r²SCAN-D4/SMD//B3LYP-D4 with no outer waters and a literature proton hydration energy gives [TiCl(OH)3(H2O)2](aq) + e⁻ ⇌ [TiCl(OH)3(H2O)2]⁻(aq) (remark: the same calculation in ωB97M-V/SMD missed its lab check; the method's mean absolute error on like measurements is 0.26 V) a standard reduction potential vs SHE of -1.38 V. LC-ωPBE-D3(BJ)/SMD//B3LYP-D4 with no outer waters and a literature proton hydration energy gives the aqueous half-reaction [Ni(HO2)(H2O2)(O2)(H2O)3] + e⁻ ⇌ [Ni(HO2)3(H2O)3]⁻ (ligand, in any protonation state: peroxide) (remark: the same calculation in ωB97M-V/SMD missed its lab check; the method's mean absolute error on like measurements is 0.44 V; a ligand is largely a radical, so the oxidation state is only formal) a standard reduction potential vs SHE of -0.02 V. PBE0-D3(BJ)/SMD//B3LYP-D4 with 12 explicit outer waters predicts that the one-electron reduction of aqueous [Cu(C6H5O3)(H2O)4]⁺ to neutral [Cu(C6H5O3)(H2O)2] with release of 2 H2O (ligand, in any protonation state: maltolate) (remark: the method's mean absolute error on like measurements is 0.19 V) has a standard reduction potential vs SHE of 0.08 V. r²SCAN-D4/SMD//B3LYP-D4 with no outer waters gives the reduction [VOCl2(OH)(H2O)]⁻ + H2O + H⁺ + e⁻ = [VCl2(OH)2(H2O)2]⁻ in aqueous solution (remark: the same calculation in ωB97M-V/SMD missed its lab check; the method's mean absolute error on like measurements is 0.26 V) a standard reduction potential vs SHE of -0.24 V.